Calculated properties

HSE06 run on h-BN (space group P63/mmc), Mg on B's site next to N on B's site, at the measured lattice, charge 0, spin 1/2, about C1 symmetry, nucleus: B with 3 N at 1.44 to 1.47 Å, 2.46 Å from the atom with the most spin finished: e²qQ/h for ¹¹B = 3.37 MHz, asymmetry parameter of the electric-field-gradient (EFG) tensor = 0.17, integrated spin magnetization in the atom's Voronoi volume = 0.044 electrons, s contribution to the site's PAW-sphere spin magnetisation = 0.001 electrons, integrated p spin density inside the atomic PAW sphere = 0.017 electrons
r²SCAN on HSE06 geometries run on AlN (aluminum nitride), (B(Al)–Hf(Al)) defect complex, charge 0, spin 1/2, about C1 symmetry, nucleus: B with 4 N at 1.58 to 1.71 Å, part of the defect, 3.16 Å from the atom with the most spin finished: e²qQ/h for ¹¹B = -0.61 MHz, integrated spin magnetization in the atom's Voronoi volume = 0.034 electrons